First-principles data

According to DFT (PBEsol), a sheet of AlN (remark: without LO-TO splitting) has a highest phonon wavenumber at q = 0 (without LO–TO splitting) of 865 cm⁻¹.
At the DFT (PBEsol) level, fluorite-type CoSi2 (Fm-3m) ((111) plane strained biaxially by -1%) (remark: without LO-TO splitting) shows a highest phonon wavenumber at q = 0 (without LO–TO splitting) of 356 cm⁻¹.
At the PET-OMAD-S (machine-learned potential) level, a sheet of GaS (lattice parameters set to GaSe values) (remark: without LO-TO splitting) shows a highest phonon wavenumber at q = 0 (without LO–TO splitting) of 325 cm⁻¹.
According to PBE+D3(BJ), PtHfS2Se2 (Pm) (-2% axial strain in the [010] direction) (remark: without LO-TO splitting) has a highest phonon wavenumber at q = 0 (without LO–TO splitting) of 334 cm⁻¹.